Calculated properties

cubic TaMn4Ga in F-43m, #216, V_Ga⁰, 24-atom host supercell
functional: r2SCAN
density of states within about 0.4 eV of the Fermi energy: 0.972 states/eV per atom
DOS spin polarization near EF: 37.89 %
total spin moment ms of the cell: 13.98 μ_B
maximum site-projected spin moment: 1.789 μ_B